DFT results

Within HSE06-D3(BJ)//r²SCAN+rVV10, the etch step (*O)3ZrF + HCl(g) → (*O)2ZrClF···*OH (HCl adding across the Zr-O back bond; Zr in place of the reacting Si atom) on SiO2(101) surface in the α-cristobalite phase with a silanol number of 4.9 OH/nm² (single silanols) (1.63 nm² cell) is found to have a calculated band gap of the thin slab before the reaction step, including surface states of 7.64 eV, a slab HOMO energy vs. vacuum before the reaction step of -9.11 eV, an E_LUMO (slab, before reaction, vs. vacuum) of -1.46 eV, a calculated energy gap Eg of the thin slab with its surface states at the transition state of 7.11 eV and a calculated electronic gap of the thin slab model with surface-bound products, counting surface states of 6.84 eV.